Computed values

Cu2Se3 (Immm) by TM (remark: doubtful: it includes the strain energy of another functional's geometry) => formation energy 0.12 eV per atom
Ba₂BiPO₂Te₃ (Cm, monoclinic) by r2SCAN => formation energy -1.53 eV per atom
MnCu₄S₅ (I4̄, tetragonal), +1% biaxial strain in the (001) plane by HSE06 => density of states within about 0.2 eV of the Fermi level 0.259 states/eV per atom, spin polarisation near the Fermi level 97.98 %, largest spin moment on one atom 3.299 μB
Ca₅PdAg₄ (P4/mmm, tetragonal), +1% uniaxial strain along [100] by r2SCAN+SOC => volume 24.4 Å³ per atom
NbV₃O₁₀ (P1, triclinic), at 3 GPa by PET-MAD-S 1.6 (machine-learned potential) => volume 12.3 Å³ per atom
Eu₆Ir₂N₆O (R3̄, rhombohedral) by PBE+U => lattice constant a 7.594 Å, lattice constant c 15.99 Å
KTlO (C2/m, monoclinic) by PBEsol => shortest distance from Tl to its first shell of neighbours 2.347 Å, longest distance from Tl to its first shell of neighbours 2.423 Å
CoNiAl₄O₈ (F4̄3m, cubic) by PBEsol (remark: not the ground state; without LO-TO splitting) => highest zone-center phonon 746 cm⁻¹
ordered LaAl₀.₅Ga₀.₅O₃ (R3̄, rhombohedral) by TASK => onset of strong absorption (10 per μm) 5.999 eV, reflectance at 589 nm 10.92 %, refractive index at 589 nm 1.987, extinction coefficient at 589 nm 0.000, refractive index at 193 nm 2.577, extinction coefficient at 193 nm 0.381
Mn₅ZnGa₄ (P4/mmm, tetragonal) by SOGGA11 (remark: doubtful: it includes the strain energy of another functional's geometry) => formation energy -0.04 eV per atom
Cs₂KTiF₆ (Fm3̄m, cubic) by optB86b-vdW+SOC => magnetic moment 0.10 μB per atom
CsOsBr6 (R-3m), at 4 GPa by rSCAN => largest spin moment on one atom 1.997 μB